Calculated properties

[HSE06] cubic V6AlSn (No. 200): formation energy = -0.17 eV/atom
[OFR2] hexagonal KLuO2 (No. 194): formation energy = -2.86 eV/atom
[AM05] monoclinic LiZr3O6 (No. 8) (remark: doubtful: it includes the strain energy of another functional's geometry): formation energy = -3.18 eV/atom
[r2SCAN] hexagonal RbKNaAs (No. 186): formation energy = -0.49 eV/atom
[PBEsol] orthorhombic MnRhCu6 (No. 69): formation energy = 0.05 eV/atom
[r2SCAN] Ti4C3Sn (R-3m): formation energy = -0.94 eV/atom
[SCAN] Sn4P5N3 (R3) (remark: doubtful: it includes the strain energy of another functional's geometry): formation energy = 0.19 eV/atom
[LDA] cubic YAgCuZn (No. 216): formation energy = -0.20 eV/atom
[SevenNet-0 (machine-learned potential)] ScPtAu2 (P4/mmm): formation energy = -0.78 eV/atom
[RPA@r2SCAN] tetragonal SrCa2NP (No. 123): formation energy = -1.04 eV/atom
[HSE06] orthorhombic ordered Ta0.5Nb0.5B2 (No. 65) (remark: doubtful: it includes the strain energy of another functional's geometry): formation energy = -0.77 eV/atom
[RPA@r2SCAN] SrGeN2O8 (C2/m): formation energy = -0.82 eV/atom
[r2SCAN] orthorhombic SrGa2Te4 (No. 66): formation energy = -0.89 eV/atom
[r2SCAN] monoclinic ordered YIn0.5Al0.5N2 (No. 12): formation energy = -1.21 eV/atom
[RPA@PBEsol] tetragonal HfZr2Cu (No. 123) (remark: doubtful: it includes the strain energy of another functional's geometry): formation energy = -0.10 eV/atom
[PET-MAD-S 1.6+D3(BJ) (machine-learned potential)] cubic ordered Mg0.25Cd0.75Po (No. 215): formation energy = -0.42 eV/atom
[HSE06] tetragonal NaBaAgGeS4 (No. 82): formation energy = -1.11 eV/atom
[PBEsol] monoclinic Hg3SnPb2As3Sb3 (No. 8): formation energy = 0.12 eV/atom
[optPBE-vdW] Mn4OsGa (C2/m) (remark: doubtful: it includes the strain energy of another functional's geometry): formation energy = -0.01 eV/atom
[AM05] Al3Ni4 (I4/mmm) (remark: doubtful: it includes the strain energy of another functional's geometry): formation energy = -0.42 eV/atom
[PET-OMat-S (machine-learned potential)] NiAuAl4 (P3m1): formation energy = -0.22 eV/atom
[r2SCAN] TiNbC (P-3m1), P-3m1 order with 12% unlike pairs: formation energy = -0.68 eV/atom
[vdW-DF-C09] monoclinic Lu2Si2Se7 (No. 12) (remark: doubtful: it includes the strain energy of another functional's geometry): formation energy = -0.83 eV/atom
[PBEsol] ScAuGa (P-6m2): formation energy = -0.78 eV/atom
[MACE-MPA-0 (machine-learned potential)] tetragonal USn (No. 141): formation energy = 0.07 eV/atom
[PET-OMat-S (machine-learned potential)] monoclinic Sn4Ga2S (No. 12): formation energy = -0.01 eV/atom
[rev-vdW-DF2] rhombohedral InB4N2P3 (No. 160): formation energy = -0.21 eV/atom
[PBEsol] rhombohedral In5NP2As2 (No. 160): formation energy = -0.04 eV/atom
[PBEsol] L12 AgCu3 (No. 221): formation energy = 0.07 eV/atom
[MACE-MPA-0 (machine-learned potential)] tetragonal ErPSe4 (No. 141) (remark: doubtful: it relaxed to a cell whose proportions differ from the given one's by over 8%): formation energy = -0.73 eV/atom
[optB88-vdW] Sr3Au2Sn3Pb (P-1), P1 order with 0% unlike pairs (remark: doubtful: it includes the strain energy of another functional's geometry): formation energy = -0.56 eV/atom
[PBEsol] Hg2Ga3AlIn2 (Immm): formation energy = 0.05 eV/atom